DFT results

At the HSE06 level, the Mg_Zr-H_i complex in monoclinic zirconium dioxide (charge 0, spin 1/2, about C1 symmetry, nucleus: O with 3 Zr at 2.08 to 2.17 Å and 1 O at 2.35 Å, 2.35 Å from the atom with the most spin) (remark: this charge is never the stable one) shows an isotropic ¹⁷O hyperfine coupling a of -40.3 MHz, an axial ¹⁷O hyperfine coupling b (A∥ = a + 2b) of -36.7 MHz, a quadrupole coupling eQVzz/h of ¹⁷O of -3.19 MHz, a field-gradient asymmetry η of 0.33, a net spin on the atom (in its Voronoi cell) of 0.221 electrons and a net s spin on the atom (in its PAW sphere) of 0.006 electrons.
According to PBEsol on HSE06 geometries, N on O's site next to Ta on Hf's site in monoclinic HfO2 (P21/c) (charge +1, spin 1/2, on the O site with 3 Hf at a mean 2.08 Å, about C1 symmetry, nucleus: O with 1 Ta at 1.94 Å and 2 Hf at 2.14 to 2.22 Å, 2.66 Å from the atom with the most spin) (remark: this charge is never the stable one) has an isotropic ¹⁷O hyperfine coupling a of -11.3 MHz, an axial ¹⁷O hyperfine coupling b (A∥ = a + 2b) of -12.1 MHz, a quadrupole coupling eQVzz/h of ¹⁷O of -1.35 MHz and a net spin on the atom (in its Voronoi cell) of 0.076 electrons.
According to HSE06, the N_O-Vac_Al complex in theta-aluminum oxide (charge -3, spin 1/2, on the Al site with 4 O at a mean 1.77 Å and the O site with 3 Al at a mean 1.83 Å, about Cs symmetry, nucleus: O with 4 Al at 1.78 to 2.06 Å, 2.56 Å from the atom with the most spin) has an isotropic ¹⁷O hyperfine coupling a of -12.4 MHz, an axial ¹⁷O hyperfine coupling b (A∥ = a + 2b) of -3.39 MHz, a quadrupole coupling eQVzz/h of ¹⁷O of -0.99 MHz, a field-gradient asymmetry η of 0.23, a net spin on the atom (in its Voronoi cell) of 0.019 electrons and a net s spin on the atom (in its PAW sphere) of 0.002 electrons.